the isolated neutral Br–W diatomic system (unrestricted formalism, lowest electronic state obtained) was studied in scalar-relativistic MP2 (remark: unlike r2SCAN's), where its N↑ − N↓ at 1.8 Å separation equals 3.
Within scalar-relativistic r2SCAN, the isolated neutral Ge–I diatomic system (most stable electronic state found, E = 0 for the dissociated atoms) (remark: not checked against measurements) is found to have a V(r = 0.3 Å) of 10089.5 eV, a V(r = 0.35 Å) of 6825.2 eV, a V(r = 0.4 Å) of 4806.3 eV, a V(r = 0.45 Å) of 3381.3 eV, a V(r = 0.5 Å) of 2436.2 eV and a V(r = 0.6 Å) of 1369.1 eV.
Within RPBE//r2SCAN+rVV10, Al(110) + 2.2 I/nm² (adsorbed on the bare surface) (lateral cell area of 0.90 nm²) (remark: r2SCAN+rVV10 missed its lab check on level shifts) is found to have an electron work function of 4.21 eV and a work-function difference, modified minus unmodified surface of 0.18 eV.
In2O3 (Ia-3) with Y on 6.25% of the In sites (1.9×10²¹ cm⁻³) (periodic array of neutral dopants, site beside 6 O, at the undoped r2SCAN lattice, site symmetry 2, no spin-orbit coupling) was studied in LAK on r2SCAN geometries (remark: not checked against measurements; another form is close in energy, and other methods may prefer it), where its conduction-band velocity normalised to the undoped value, after correction for supercell folding, at the energy to which one electron per dopant would fill the band equals 0.99, its spectral weight of the unfolded conduction band at the level corresponding to one electron per dopant equals 95 %, its Y-projected weight of the conduction band at the EF expected for one electron per dopant equals 1.4 % and its contribution of the replaced host atom to the conduction band before doping, at the Fermi level for one electron per dopant equals 3.4 %.